monoclinic As₂OSeS (C2/m, #12) by HSE06+D3 -> calculated energy band gap 1.8 eV
BaPdGa, thin film exposing the (110) face, approximately 10 Å thick, indexed in the ordered unit cell, with Sr on the outermost Ba sites by HSE06 hybrid DFT -> calculated energy band gap 0.0 eV